Simulation summary

Calculations on an H atom (neighbours In at 1.77 Å (which has 5 O); nearest O at 2.44 and 2.62 Å) at an O vacancy holding one H (charge 0; as H on metal; the missing O was bonded to 1 In, 1 Ga and 2 Zn; nearest metals Ga at 1.8 Å, Zn at 2.1 Å, In at 2.4 Å, Zn at 2.5 Å and Ga at 3.5 Å) in melt-quenched amorphous InGaZnO$_{4}$ (quench rate 3 K/ps) with HSE06 on r²SCAN geometries (remark: a learned potential made the glass; it may ionize in a larger cell; this form is never the stable one in HSE06) yield a net s spin on the atom (in its PAW sphere) of 0.015 electrons.